When Li3PS4 (space group I-43m) is calculated with the Wannier-Mott model (on r2SCAN's masses and permittivity), the E_b (Wannier-Mott) is 0.208 eV and the Wannier exciton Bohr radius a_X is 7.4 angstrom.
We ran the Wannier-Mott model (on r2SCAN's masses and permittivity) on CsCuIn2S4 (space group I-4m2) and found that its E_b (Wannier-Mott) is 0.060 eV and its Wannier exciton Bohr radius a_X is 20.3 angstrom.